Computed values

| compound | symmetry | case | functional | result |
|---|---|---|---|---|
| TiSn7O16 | Immm | - | r2SCAN meta-GGA | lattice thermal conductivity κ$_{a}$ at 300 K from r2SCAN BTE calculations 23.98 W/m·K; lattice thermal cond. κ$_{latt}$ ∥ b (T = 300 K, r2SCAN, Boltzmann eq.) 21.74 W/m·K; lattice thermal conductivity along [001] at 300 K obtained by solving the BTE with r2SCAN force constants 24.69 W/m·K; Λ at κ$_{cum}$/κ$_{L}$ = 0.5 (r2SCAN phonon BTE, 300 K) 75.0 nm; direction-averaged phonon thermal conductivity of the isotopically pure crystal at 300 K from the Boltzmann transport equation with r2SCAN 24.18 W/m·K; τ$_{4ph}$⁻¹/τ$_{tot}$⁻¹ for heat-carrying modes (r2SCAN-BTE, T = 300 K) 3.9 % |
| FeCo$_{2}$Si$_{6}$ (150) | No. 63 | non-spin-polarized | r2SCAN meta-GGA | work function φ 5.0 eV |